First-principles data

Task: estimate the r²SCAN result for tetragonal (P42/nmc) Hf0.5Zr0.5O2 with La on 6.25% of the cation sites and W on 3.12% of the cation sites (stress-free, one quasi-random Zr15Hf14La2WO64 cell) (remark: the same calculation in r2SCAN+rVV10 missed its lab check).
Answer: energy relative to the polar Pca21 phase 18.2 meV per formula unit

Q: What does rev-vdW-DF2 give for the surface reaction cyclo[C(O)CHCHCHCHCH](ads) → cyclo[CCHCHCHCHCH](ads) + O(ads) on Rh(100)?
A: The O-C distance in the transition state (breaking bond) is 2.17 Å, the magnitude of the transition state's imaginary frequency (rigid slab) is 240 cm-1, the net Bader charge on the adsorbate in the transition state is -0.79 e and the zero-point correction to the forward barrier is -0.07 eV.

Task: estimate the PBEsol result for non-crystalline Ni45Al30N25 (melt-quenched, aligned starting moments) (remark: its elements have begun to separate, so it may depend on the cell's size; a learned potential made the glass).
Answer: density 5.72 g/cm³

Task: estimate the r2SCAN+rVV10 result for AlEt3 adsorbed on bare GaAs(110) (coverage 0.74 per nm², intact) (remark: partly dissociated, with a bond stretched by over 18%).
Answer: net Bader charge on the adsorbate 0.23 e and vacuum level shift on adsorption -0.46 eV

Task: estimate the r2SCAN ΔSCF on HSE06 geometries result for a C atom (bonded to 4 Si at 1.85 to 2.14 Å; 3.0 Å from the defect's centre; 3.9 Å into the 4H-SiC from the interface at the Si face (0001) of 4H-SiC) at a C vacancy (charge -2; 6.4 Å into the 4H-SiC from the interface at the Si face (0001) of 4H-SiC) in a stack of SiO2 on the (0001) and (000-1) surfaces of 4H-SiC (remark: atoms' shifts narrowly missed their lab check; one small model of the interface).
Answer: core-level C 1s binding-energy shift (relative to the mean line inside the 4H-SiC without the defect) -1.36 eV

Task: estimate the LC-ωPBE-D3(BJ)/SMD//B3LYP-D4 result for Si-Br scission by HF2⁻ (aq., Si(SiH3)3-Br cluster for post-halogen-etch Si) (no additional explicit waters, 1 M etchant, associative pathway) (remark: this method missed its lab check; the change with temperature is unreliable; rough, as its top isn't a saddle; with so few waters the barrier may be far off).
Answer: log10 of the Eyring rate per bond in s⁻¹ (80 °C, 1 mol/L of etchant) 7.4

Task: estimate the LDA on r2SCAN+rVV10 geometries result for an unsupported 6-cation-layer (100) slab cleaved from ferroelectric o-HfO2 (Pca21) (polar axis along c, 1×2 supercell, clean surfaces, 1 Mg substituting for Hf in the outermost cation layer, 1 O vacancy, both per 51 Å² supercell) (remark: not checked against measurements; the doped film is only metastable).
Answer: solution energy (taking up rock-salt MgO and giving off monoclinic HfO2) 0.040 eV per Mg and change on doping in the vacuum-level step (face near the dopants minus far face) -0.03 eV

Q: What does r²SCAN give for Hf_Ni in a-Ni60Nb40 (averaged over sites) (remark: a learned potential made the glass)?
A: The Bader charge of Hf is 1.10 e, the Bader volume of Hf is 14.3 Å³, the magnetic moment of Hf is 0 μB and the distance from Hf to its nearest atom is 2.48 Å.

Task: estimate the HSE06 result for an Os-for-Ti substitution in rutile (TiO2) (charge -1, spin 1/2, about C2h symmetry, nucleus: O with 2 Ti at 1.87 to 1.93 Å and 1 Os at 2.06 Å, 2.06 Å from the atom with the most spin, mean of 2 alike).
Answer: isotropic ¹⁷O hyperfine coupling a -0.33 MHz, axial ¹⁷O hyperfine coupling b (A∥ = a + 2b) 0.58 MHz, quadrupole coupling eQVzz/h of ¹⁷O -3.74 MHz, field-gradient asymmetry η 0.62, net spin on the atom (in its Voronoi cell) 0.004 electrons and net p spin on the atom (in its PAW sphere) 0.001 electrons

Q: What does r2SCAN+rVV10 on rev-vdW-DF2 geometries give for an ordered monolayer of the carboxylic acid C19H38O2 (R-COOH → RCOO* + ½ H2, R = octadecyl) on bare (001) facet of the β polymorph of Mo2N (molecular coverage 5.54 nm⁻², 1 per periodic cell) (remark: not checked against measurements; r2SCAN+rVV10's magnetism here may be an artefact)?
A: The work function of the uncoated surface is 3.81 eV.

Task: estimate the harmonic transition-state theory on optB88-vdW//rev-vdW-DF2 result for the reaction AlH3(N(CH3)3)* → AlH3* + N(CH3)3* on Al-terminated θ-CuAl2(001) precovered with 1.1 hfac per nm² (1.83 nm² cell, hfac: hexafluoroacetylacetonate) (remark: the same calculation in rev-vdW-DF2 missed its lab check on clean surfaces' barriers; the saddle has no imaginary mode on a rigid slab; may be too fast, as any rise to the separated fragments isn't counted).
Answer: log10 of the forward rate constant in s⁻¹ (200 °C) 2.9, log10 of the forward rate constant in s⁻¹ (300 °C) 4.8, log10 of the forward rate constant in s⁻¹ (400 °C) 6.1 and log10 of the reaction probability per collision from the gas (300 °C, if the layer doesn't block it) 0.0

Task: estimate the r2SCAN+rVV10 result for an unsupported (011) nanosheet comprising 8 cationic layers of m-HfO2 (P21/c) (added O coverage of 3 per 37 Å² on each face, bound as peroxide) (remark: not checked against measurements; the k-mesh can miss a band edge).
Answer: ionisation energy (mean of both faces) 7.59 eV, electron affinity (mean of both faces) 4.00 eV and calculated band gap (counting any surface states) 3.60 eV

Q: What does HSE06 give for a Ge-for-Zr substitution next to a Mg-for-Zr substitution in monoclinic ZrO2 (charge -1, spin 1/2, about C1 symmetry, nucleus: Mg with 6 O at 2.07 to 2.32 Å, part of the defect, 2.91 Å from the atom with the most spin) (remark: this charge is never the stable one; the isotropic part lacks core polarization)?
A: The principal ²⁵Mg hyperfine value (smallest in size) is -0.11 MHz, the principal ²⁵Mg hyperfine value (middle in size) is 0.38 MHz and the principal ²⁵Mg hyperfine value (largest in size) is 0.39 MHz.

Task: estimate the LC-ωPBE-D3(BJ)/SMD//B3LYP-D4 result for the reaction in which H2SO5 oxidises the Ge–Ge bond of the germanium model fragment GeH(GeH3)2-GeH3 in an aqueous medium (3 extra explicit H2O, preassociated etchant at 1 mol/L, concerted oxidation) (remark: this method missed its lab check).
Answer: Gibbs energy of the reactant complex relative to the separated reactants (25 °C) 25.7 kJ/mol, Gibbs energy of the transition state relative to the separated reactants (2 Ge-O bonds form, Ge-Ge breaks and O-O breaks, 25 °C) 165.1 kJ/mol and Gibbs energy of the product complex relative to the separated reactants (25 °C) -356.6 kJ/mol

Q: What does HSE06 on r2SCAN geometries give for an O vacancy with one H 2.9 Å away (charge 0; as H on metal; the missing O was bonded to 3 In and 1 Ga; the metals nearest to the vacant site are In at 1.8 Å, In at 2.2 Å, Ga at 2.2 Å, In at 3.4 Å and In at 3.6 Å) in non-crystalline InGaZnO4 (remark: not checked against measurements; a learned potential made the glass; it may ionize in a larger cell; this form is never the stable one in HSE06)?
A: The standard deviation of the whole ESR pattern from In, Ga and H hyperfine splittings is 254.9 mT, the standard deviation of the whole ESR pattern from In, Ga and H hyperfine splittings (without the nucleus that adds most) is 155.0 mT and the participation ratio of the spin (as a share of a cell of about 170 atoms) is 0.058.

Q: What does PBEsol on rescaled r2SCAN geometries give for a free-standing 3.06 nm thick (11-20) film of tungsten carbide (WC) (P-6m2) (21-layer slab at 300 K, current in the [1-100] direction) (remark: not checked against measurements; functionals differ widely on its moments)?
A: The ballistic conductance per width (Fermi level shifted by -0.2 eV) is 13.7 G₀/nm, the ballistic conductance per width (Fermi level shifted by -0.1 eV) is 12.3 G₀/nm, the ballistic conductance per width (Fermi level shifted by +0.1 eV) is 11.5 G₀/nm and the ballistic conductance per width (Fermi level shifted by +0.2 eV) is 10.6 G₀/nm.